DFT results

Sc₂YTe₄, (001)-oriented slab, around 13 Å in thickness, indices relative to the ordered structure's axes by DFT (r2SCAN) -> density of states N(E) averaged over approximately EF ± 0.2 eV 0.546 states/eV per atom
Mo₂Ti₃ (0001) surface [R3̄m], 13.7 Å thick film by DFT (PBEsol) -> density of states N(E) averaged over approximately EF ± 0.2 eV 1.280 states/eV per atom
alpha-ZrSi [Pnma], (110) surface, 6.6 Å film by DFT (LDA) -> density of states N(E) averaged over approximately EF ± 0.2 eV 0.485 states/eV per atom
Bi₂SnBa₂ (100) surface [P4/mbm], 21.0 Å thick film by r2SCAN+SOC (remark: doubtful) -> density of states N(E) averaged over approximately EF ± 0.2 eV 0.416 states/eV per atom
Nb₄Ta₂CN₅ (100) surface [C2/m], 5.6 Å thick film by DFT (PBEsol) -> density of states N(E) averaged over approximately EF ± 0.2 eV 0.462 states/eV per atom
Cu₄Ni₄Pd (001) surface [I4/mmm], 3.5 Å thick film by r2SCAN+rVV10 (remark: doubtful) -> density of states N(E) averaged over approximately EF ± 0.2 eV 0.553 states/eV per atom, spin polarization around the Fermi energy -33.72 %
L10 NiFe (110) surface, 5.2 Å thick film by DFT (r2SCAN) -> density of states N(E) averaged over approximately EF ± 0.2 eV 0.810 states/eV per atom, spin polarization around the Fermi energy -73.91 %, maximum local spin moment 3.165 μ_B
Pt3Ag2, (0001) film, about 12 Å thick, with Ru for the outermost Pt by DFT (LDA) -> density of states N(E) averaged over approximately EF ± 0.2 eV 1.408 states/eV per atom, spin polarization around the Fermi energy 14.41 %, maximum local spin moment 0.630 μ_B
RuCuAl3 [I4mm] by DFT (PBEsol) -> density of states N(E) averaged over approximately EF ± 0.2 eV 0.276 states/eV per atom
RbCo2Se2 [I4/mmm], (101) surface, 3.7 Å film by hybrid DFT (HSE06) -> density of states N(E) averaged over approximately EF ± 0.2 eV 0.101 states/eV per atom, spin polarization around the Fermi energy -8.34 %, maximum local spin moment 2.072 μ_B
Zn₂Pd₆B, (111)-oriented slab, about 9 Å thick, orientation given in the ordered crystal's axes, with rhodium in place of the outermost palladium by vdW-DF-cx -> density of states N(E) averaged over approximately EF ± 0.2 eV 0.994 states/eV per atom
RhRuNbSc (110) surface [F4̄3m], 8.9 Å thick film by DFT (PBEsol) -> density of states N(E) averaged over approximately EF ± 0.2 eV 0.674 states/eV per atom
MoTa₈ (110) surface [I4/mmm], 13.9 Å thick film by SG4 -> density of states N(E) averaged over approximately EF ± 0.2 eV 1.224 states/eV per atom
ordered AgTe₀.₅S₀.₅ (110) surface [Cmc2₁], 12.2 Å thick film by DFT (PBEsol) -> density of states N(E) averaged over approximately EF ± 0.2 eV 0.156 states/eV per atom
Pt₂TaSSe₅ [Cm], isolated sheet, 2 layers thick by HSE06+D3(BJ) -> density of states N(E) averaged over approximately EF ± 0.2 eV 0.303 states/eV per atom
Al₃NiRu₂ [P4/mmm] by MGGAC -> density of states N(E) averaged over approximately EF ± 0.2 eV 0.470 states/eV per atom
TaRh3, (0001) film, about 11 Å thick, with Ni for the outermost Rh by HSE12s -> density of states N(E) averaged over approximately EF ± 0.2 eV 0.406 states/eV per atom
AlAgCo (110) surface [I4mm], 8.2 Å thick film by DFT (PBEsol) -> density of states N(E) averaged over approximately EF ± 0.2 eV 0.817 states/eV per atom
ScCo4Sb2 [P42/mnm], (100) surface, 3.6 Å film by BEEF-vdW -> density of states N(E) averaged over approximately EF ± 0.2 eV 1.285 states/eV per atom, spin polarization around the Fermi energy -59.03 %, maximum local spin moment 1.855 μ_B
Al₄Fe₃ [I4/mmm] by HISS -> density of states N(E) averaged over approximately EF ± 0.2 eV 0.224 states/eV per atom, spin polarization around the Fermi energy -6.82 %, maximum local spin moment 2.644 μ_B
Rh₅Ti₄Mg [P4/mmm] by DFT (r2SCAN) -> density of states N(E) averaged over approximately EF ± 0.2 eV 0.918 states/eV per atom
Ni2AgSi, (110) film, about 8 Å thick (on the ordered crystal's own axes), with Cu for the outermost Ag by DFT (PBEsol) -> density of states N(E) averaged over approximately EF ± 0.2 eV 0.468 states/eV per atom
NiRu₂Mo₃ (112̄0) surface [P6̄m2], 4.1 Å thick film by DFT (PBEsol) (remark: doubtful) -> density of states N(E) averaged over approximately EF ± 0.2 eV 1.230 states/eV per atom
CrHf₂B₆ (101̄0) surface [P6/mmm], 4.6 Å thick film by DFT (PBEsol) (remark: doubtful) -> density of states N(E) averaged over approximately EF ± 0.2 eV 0.508 states/eV per atom, maximum local spin moment 1.141 μ_B